{"formula": "tetragonal TiAlN2", "sg": "I41/amd", "case": "H_i defect, another low-energy configuration, H with 1 neighboring N, 0.90 Å from the closest N site of the perfect crystal", "xc": "r2SCAN", "shortest H-N distance [Å]": 1.04}